* triclinic bismuth tantalate, (1 -1 0) surface: r2SCAN surface energy per unit area 0.8 J/m²